compound & symmetry & case & functional & result \\
\hline
Sr$_4$Sb$_4$Bi$_3$P & I4mm, #107 & - & PBEsol & formation energy -0.48 eV per atom \\
NbZr$_3$C$_4$ & R$\bar{3}$m, #166 & - & PBEsol & density of states within about 0.4 eV of the Fermi level 0.245 states/eV per atom \\
ordered GaP$_{0.2}$As$_{0.4}$Sb$_{0.4}$ & R3m, #160 & (11$\bar{2}$0)-oriented surface, 8.2 Å film & PBEsol & ionization potential 4.82 eV \\
CsRbSnI6 & F-43m & - & PBEsol & density 4.802 g/cm³; mean distance to the nearest neighbour 3.134 Å; lattice constant a 11.50 Å; mean distance from Cs to its 12 nearest neighbours 4.065 Å; mean distance from Rb to its 12 nearest neighbours 4.065 Å \\
Ga$_7$Te$_{10}$ & R32, #155 & neutral Te vacancy (V$_\text{Te}$) (site 1 of 5), 34-atom cell & PBE+D4 & theoretical widest gap near the Fermi level 0.576 eV; theoretical gap between filled and empty levels 0.576 eV \\
TiBiRu2O6 & R3 & - & PBE & largest spin moment on one atom 0.498 μB \\
tetragonal CsO$_2$ & - & (100)-oriented surface, 6.7 Å film & PBE+D3 & work function 3.71 eV \\
chalcopyrite AlAgSe$_2$ & - & (110)-oriented surface, 4.3 Å film & r2SCAN & electron affinity 3.38 eV \\